Formula, Symmetry, System, Functional, Remark, Result, measured
AgCuI2, P3m1, -, rVV10, -, computed maximum gap around the Fermi energy 0.933 eV; computed electronic gap between occupied and empty levels 0.933 eV, -
marcasite-type OsP2(010) surface, Pnnm, 17.7 Å thick film, DFT-LDA, doubtful: it includes the strain energy of another functional's geometry, specific surface energy 2.3 J/m^2, -
AsBiF2N2, C2/c, "two-dimensional structure, 1 monolayer", GLLB-SC, -, computed band gap Eg 4.1 eV, -
cubic CsI(110) surface, -, 16.5 Å thick film, HSE06@PBE, -, computed band gap Eg 4.2 eV, bulk CsI (Pm-3m): band gap 6.4 eV (host lattice of activated phosphor)
Ga5AlSb4As2, C2, -, MACE-MPA-0+D3(BJ) (machine-learned potential), -, mean atomic volume 27 Å³/atom, -
TaW2Si6, C2/m, "neutral W vacancy, 27-atom cell, from the pure elements", rev-vdW-DF2, doubtful: it includes the strain energy of another functional's geometry, formation energy 3.3 eV, -
C2GaTa(11-20) surface, R3m, 5.2 Å thick film, GGA-PBEsol, -, E_vac − E_CBM 3.9 eV, -
BiSbSe3, -, "neutral Se vacancy (next to 2 Bi and 1 Sb) in a sheet, 20-atom cell", GGA-PBE, -, separation of the outermost nuclei along the surface normal 6.931 angstrom; mean outward NN displacement Δr around the defect -0.070 angstrom; maximum atomic displacement in the host lattice 0.158 angstrom, -
MoNbSe2Te2, P-6m2, "Nb-site vanadium, doped with 25% vanadium", vdW-DF, doubtful, electronic density of states near the Fermi level (within about 0.4 eV) 0.445 states/eV per atom; spin polarization near the Fermi level -14.21 %, -
Hf2O8SiSn, I-4m2, "neutral V_Sn center, 48-atom supercell", GGA-PBEsol, -, cell spin magnetic moment 4 μB; highest spin magnetic moment among all atomic sites 0.662 μB, -
spinel CoCr2O4, Fd-3m, "neutral V_Cr center, 28-atom supercell", GGA-PBEsol, -, mean outward NN displacement Δr around the defect 0.195 angstrom; maximum atomic displacement in the host lattice 0.246 angstrom, -
orthorhombic PdS2, Pbca, "neutral S-on-Pd antisite, 24-atom cell, Pd-rich", rev-vdW-DF2, -, formation energy 2.5 eV, -
GeO6SnZn2, R3, -, GGA-PBE, -, unit-cell parameter a 5.223 angstrom; lattice parameter c 13.77 angstrom, -
MoSi4W, P4/mmm, -, WC, -, electronic density of states near the Fermi level (within about 0.4 eV) 0.129 states/eV per atom, -
WMo3N2, Imm2, "(100) surface, 8.4 Å film", GGA-PBEsol, doubtful, electronic density of states near the Fermi level (within about 0.2 eV) 0.571 states/eV per atom, -
As3Ga4In4P2Sb3, C2, -, PET-OMat-S (machine-learned potential), -, compression modulus 50 GPa, -